With r2SCAN on HSE06 geometries, we obtain for the Ba_{Hf}-Ta_{Hf} associate in m-HfO2 (charge -2, spin 1/2, about C1 symmetry, nucleus: O with 3 Hf at 2.02 to 2.40 Å, 1 O at 2.32 Å and 1 Ta at 2.35 Å, 2.35 Å from the atom with the most spin) an e²qQ/h for ¹⁷O of 1.75 MHz and a Voronoi atomic spin population ρ of 0.033 electrons.